Computed values

| crystal | case | theory | remark | result |
|---|---|---|---|---|
| BOH on the (110) surface of tungsten | - | rev-vdW-DF2 | - | shortest B–W bond length between adsorbate and surface 2.24 Å; B–O bond length in the adsorbate 1.37 Å; O–H bond length in the adsorbate 0.97 Å |
| aqueous reaction of water with the InSb model cluster InCl<sub>2</sub>(H<sub>2</sub>O)-SbH<sub>2</sub> that breaks the In–Sb bond | 3 further explicit waters, in pure water, hydrolysis | ωB97M-V/SMD//B3LYP-D4 | this method missed its lab check; the change with temperature is unreliable; the metal has fewer neighbors than in many solids, so may react far more easily than its film; the metal may hold too few waters; ωB97M-V's barriers on metals are below measured ones | free energy of activation ΔG<sub>act</sub> (80 °C, max. rise from reactants or any prior minimum) 132.8 kJ mol⁻¹; base-10 logarithm of the per-bond Eyring rate (s⁻¹) in neat water at 80 °C -6.8; free energy of activation ΔG<sub>act</sub> (160 °C, max. rise from reactants or any prior minimum) 147.0 kJ mol⁻¹; base-10 logarithm of the per-bond Eyring rate (s⁻¹) in neat water at 160 °C -4.8 |
| α-PbO2-type TiO2 with 2 Y for Ti and 1 Mo for Ti in 8 formula units | lowest arrangement found, stress-free | DFT-PBEsol | the same calculation in r2SCAN+rVV10 missed its lab check; the α-PbO2-type cell is partly reconstructed; these methods wrongly put other TiO2 phases below rutile; the α-PbO2-type cell's phonons weren't tested | total energy referenced to the rutile polymorph -175.8 meV per formula unit |
| initially clean β-Si<sub>3</sub>N<sub>4</sub>(10-10) surface with 2 N replaced by 3 O at each of 4.5 sites per nm² | 1.32 nm² cell | r2SCAN+rVV10 | a rebuilt layer, which a real surface needn't reach; from a provisional projection; the slab may be too thin | average Si-N back-bond ICOHP before surface modification (bonds that stay intact, surface Si that receives 1 added O) -8.53 eV; mean ICOHP per intact Si–N back bond in the modified surface, surface Si carrying 1 added O -8.17 eV |
| gaseous ZnMeCl | name: chloro(methyl)zinc | PBE0-D3(BJ)//ωB97X-D3(BJ) | not checked against measurements | first adiabatic ionization energy 10.24 eV; EA_adiab 0.20 eV; anion VDE 1.24 eV |
| gas-phase dissociative electron attachment e⁻ + In(NMe3) → In⁻ + NMe3 | - | B2GP-PLYP-D3(BJ)//ωB97X-D3(BJ) | not checked against measurements; an atom's spin-orbit lowering may be too small | thermodynamic threshold (T = 0 K) 0.23 eV |
| amorphous HfO2 with 6.7 OH per nm² | reaction C6H13S* → C6H12 + S* + H* at a full inhibitor layer of hexanethiol (bound by HexSH + OH* → C6H13S* + H2O; 4.2 per nm²), 1.19 nm² cell | r2SCAN+rVV10 | one patch of a glass that a learned potential made | net Bader charge of the reacting O atom at the TS -1.33 e; net Bader charge of the reacting S atom at the TS -0.98 e; net Bader charge of the reacting H atom at the TS 0.47 e |
| alpha-Ga<sub>2</sub>O<sub>3</sub> | P<sub>Ga</sub> defect, neutral, 1e20 defects/cm³, averaged over directions | PBEsol (partly with r2SCAN force constants) + T-matrix and Boltzmann transport | the same calculation in r2SCAN missed its lab check | phonon heat conductivity at a temperature of 200 K 21.3 W/m·K; phonon heat conductivity at a temperature of 400 K 9.93 W/m·K; phonon heat conductivity at a temperature of 600 K 6.67 W/m·K |